Compound, Symmetry, Case, Theory, Result, measured
rhombohedral AgHF2, R-3m, "cadmium atom occupying a silver lattice site (Cd_{Ag}), 1-in-8 replacement", PBEsol, unit-cell parameter a 3.648 Å; c-axis lattice parameter 14.40 Å; average nearest-neighbor distance at the 6-coordinate dopant site 2.259 Å; relative variation of the volume per atom -0.385 %, -
GeTiO4, P-421m, -, r2SCAN, unit-cell parameter a 4.496 Å; c-axis lattice parameter 5.884 Å; density 5.152 g/cm3; average nearest-neighbor distance ⟨dNN⟩ 1.903 Å; smallest interatomic separation 1.888 Å, -
monoclinic TaNb2N3, Cm, "tungsten atom occupying a tantalum lattice site (W_{Ta}) (site 1 of 2), 16.7% W doping", PBE, unit-cell parameter a 10.71 Å; b 2.911 Å; c-axis lattice parameter 8.727 Å; average nearest-neighbor distance at the 6-coordinate dopant site 2.208 Å; relative variation of the volume per atom -0.366 %, -
hexagonal CdSe, -, -, PBE, unit-cell parameter a 4.388 Å; c-axis lattice parameter 7.160 Å, "a = 4.299, c = 7.015 Å (300 K)"
rhombohedral ZnGeN2, R3m, "indium atom occupying a germanium lattice site (In_{Ge}), 1-in-7 replacement", PBEsol, unit-cell parameter a 3.198 Å; c-axis lattice parameter 15.88 Å; average nearest-neighbor distance at the 4-coordinate dopant site 2.156 Å; relative variation of the volume per atom 1.745 %, -
monoclinic Ga3Se2S, Cm, -, PBE+D3(BJ), unit-cell parameter a 15.88 Å; b 3.724 Å; c-axis lattice parameter 11.66 Å, -
trigonal YScAlN3, P3m1, -, PBEsol, unit-cell parameter a 3.180 Å; c-axis lattice parameter 7.704 Å, -
SnSb2Te4, -, "copper atom occupying a tin lattice site (Cu_{Sn}) in a sheet, 1-in-4 replacement", PBEsol, unit-cell parameter a 4.261 Å; out-of-plane distance between the outermost atoms 10.91 Å; average nearest-neighbor distance at the 6-coordinate dopant site 2.840 Å; change in the in-plane area per atom -1.323 %, -